Simulation summary

compound & symmetry & theory & theoretical minimum direct band gap [eV] & directional harmonic mean hole mass ⟨1/m$_h$*⟩⁻¹ [mₑ] \\
\hline
Al3AsSb2 & P63mc & HISS & 1.378 & 0.262 \\